DFT results

When the point defect N_i in stibnite (antimony trisulfide) is calculated with r2SCAN+rVV10, the Bader charge of the N atom (defect charge +5) is -1.40 e, the Bader charge of the N atom (defect charge +4) is -1.34 e, the Bader charge of the N atom (defect charge +3) is -1.23 e, the Bader charge of the N atom (defect charge 0) is -1.38 e, the Bader charge of the N atom (defect charge -1) is -1.41 e and the Bader charge of the N atom (defect charge -3) is -1.57 e.

When a neutral N atom on C's site in clean 2×1-reconstructed diamond(001) (1.01 nm² supercell) is calculated with r2SCAN+rVV10 (remark: a carrier lies partly on the slab's underside; a structure isn't fully relaxed; includes a rearrangement of the surface; its electronic state is in doubt; the reference's carrier lies at the surface, so it depends on that one's depth), the Bader charge of the N atom (in the third atomic layer (under a dimer row)) is -1.05 e.